Computed values

formula & symmetry & functional & result \\
\hline
Sr$_{3}$Zn$_{8}$ & Immm & r2SCAN & plasma energy 4.71 eV; √⟨v_F²⟩ 5.66 ×10⁵ m/s; resistivity–mean free path product (ρλ) 13.4 ×10⁻¹⁶ Ω m²; ħω_p,min 3.76 eV; plasma frequency along the direction where it is highest 5.13 eV; resistivity × MFP along the best axis 10.8 ×10⁻¹⁶ Ω m² \\
Bi3S4 & R-3m & r²SCAN+rVV10 & plasma energy 2.95 eV; √⟨v_F²⟩ 5.15 ×10⁵ m/s; resistivity–mean free path product (ρλ) 31.9 ×10⁻¹⁶ Ω m²; ħω_p,min 0.99 eV; plasma frequency along the direction where it is highest 3.54 eV; resistivity × MFP along the best axis 22.6 ×10⁻¹⁶ Ω m² \\
AlCoNiV & F$\bar{4}$3m & r2SCAN & plasma energy 3.32 eV; √⟨v_F²⟩ 2.44 ×10⁵ m/s; resistivity–mean free path product (ρλ) 12.7 ×10⁻¹⁶ Ω m²; degree of transport spin polarisation 100 % \\
CeAm5N6 & C2/m & r2SCAN & plasma energy 1.36 eV; √⟨v_F²⟩ 1.31 ×10⁵ m/s; resistivity–mean free path product (ρλ) 37.7 ×10⁻¹⁶ Ω m²; ħω_p,min 1.27 eV; plasma frequency along the direction where it is highest 1.44 eV; resistivity × MFP along the best axis 35.2 ×10⁻¹⁶ Ω m² \\
Cr$_{3}$Mo$_{2}$W & Cmmm & r2SCAN & plasma energy 6.06 eV; √⟨v_F²⟩ 6.50 ×10⁵ m/s; resistivity–mean free path product (ρλ) 9.23 ×10⁻¹⁶ Ω m²; ħω_p,min 5.81 eV; plasma frequency along the direction where it is highest 6.21 eV; resistivity × MFP along the best axis 8.71 ×10⁻¹⁶ Ω m² \\
CoIn$_{2}$Sc$_{3}$Y$_{3}$ & P$\bar{6}$2m & r2SCAN & plasma energy 2.70 eV; √⟨v_F²⟩ 3.29 ×10⁵ m/s; resistivity–mean free path product (ρλ) 25.1 ×10⁻¹⁶ Ω m²; ħω_p,min 1.82 eV; plasma frequency along the direction where it is highest 3.90 eV; resistivity × MFP along the best axis 13.5 ×10⁻¹⁶ Ω m² \\
Ga$_{2}$HfPt$_{9}$ & P4/mmm & r2SCAN & plasma energy 3.51 eV; √⟨v_F²⟩ 3.51 ×10⁵ m/s; resistivity–mean free path product (ρλ) 15.5 ×10⁻¹⁶ Ω m²; ħω_p,min 3.45 eV; plasma frequency along the direction where it is highest 3.54 eV; resistivity × MFP along the best axis 15.0 ×10⁻¹⁶ Ω m² \\
GaPt$_{2}$V & P4/mmm & r2SCAN & plasma energy 3.18 eV; √⟨v_F²⟩ 3.99 ×10⁵ m/s; resistivity–mean free path product (ρλ) 22.4 ×10⁻¹⁶ Ω m²; ħω_p,min 2.39 eV; plasma frequency along the direction where it is highest 4.34 eV; resistivity × MFP along the best axis 14.0 ×10⁻¹⁶ Ω m² \\
Hf$_{2}$MnZr & P4/mmm & r2SCAN & plasma energy 3.43 eV; √⟨v_F²⟩ 3.07 ×10⁵ m/s; resistivity–mean free path product (ρλ) 13.9 ×10⁻¹⁶ Ω m²; ħω_p,min 2.17 eV; plasma frequency along the direction where it is highest 3.91 eV; resistivity × MFP along the best axis 10.7 ×10⁻¹⁶ Ω m² \\
AlB$_{4}$Nb$_{5}$Ru$_{10}$ & P4/m & r2SCAN & plasma energy 3.10 eV; √⟨v_F²⟩ 4.09 ×10⁵ m/s; resistivity–mean free path product (ρλ) 22.6 ×10⁻¹⁶ Ω m²; ħω_p,min 1.84 eV; plasma frequency along the direction where it is highest 4.70 eV; resistivity × MFP along the best axis 10.6 ×10⁻¹⁶ Ω m² \\
Ti2MnIr & P4/mmm & r2SCAN & plasma energy 3.54 eV; √⟨v_F²⟩ 5.88 ×10⁵ m/s; resistivity–mean free path product (ρλ) 23.5 ×10⁻¹⁶ Ω m²; ħω_p,min 3.36 eV; plasma frequency along the direction where it is highest 3.63 eV; resistivity × MFP along the best axis 22.9 ×10⁻¹⁶ Ω m² \\
S$_{8}$V$_{4}$W & P6$_{3}$/mmc & r2SCAN & plasma energy 0.45 eV; √⟨v_F²⟩ 1.44 ×10⁵ m/s; resistivity–mean free path product (ρλ) 422 ×10⁻¹⁶ Ω m²; ħω_p,min 0.42 eV; plasma frequency along the direction where it is highest 0.46 eV; resistivity × MFP along the best axis 410 ×10⁻¹⁶ Ω m² \\
Ga$_{8}$MnZr$_{2}$ & P4/mmm & r2SCAN & plasma energy 3.65 eV; √⟨v_F²⟩ 5.23 ×10⁵ m/s; resistivity–mean free path product (ρλ) 21.0 ×10⁻¹⁶ Ω m²; ħω_p,min 3.56 eV; plasma frequency along the direction where it is highest 3.82 eV; resistivity × MFP along the best axis 19.2 ×10⁻¹⁶ Ω m² \\
Nb3Ir2Pd & P4/mmm & r2SCAN & plasma energy 6.20 eV; √⟨v_F²⟩ 5.39 ×10⁵ m/s; resistivity–mean free path product (ρλ) 7.42 ×10⁻¹⁶ Ω m²; ħω_p,min 4.76 eV; plasma frequency along the direction where it is highest 6.81 eV; resistivity × MFP along the best axis 6.21 ×10⁻¹⁶ Ω m² \\
Ag$_{3}$Fe$_{5}$O$_{10}$Se$_{4}$Sr$_{6}$ & C222 & r2SCAN & plasma energy 0.32 eV; √⟨v_F²⟩ 0.52 ×10⁵ m/s; resistivity–mean free path product (ρλ) 323 ×10⁻¹⁶ Ω m²; ħω_p,min 0.15 eV; plasma frequency along the direction where it is highest 0.39 eV; resistivity × MFP along the best axis 231 ×10⁻¹⁶ Ω m² \\
Al$_{2}$Ge$_{2}$Y & P$\bar{3}$m1 & r2SCAN & plasma energy 4.85 eV; √⟨v_F²⟩ 8.08 ×10⁵ m/s; resistivity–mean free path product (ρλ) 17.9 ×10⁻¹⁶ Ω m²; ħω_p,min 1.88 eV; plasma frequency along the direction where it is highest 5.79 eV; resistivity × MFP along the best axis 12.8 ×10⁻¹⁶ Ω m² \\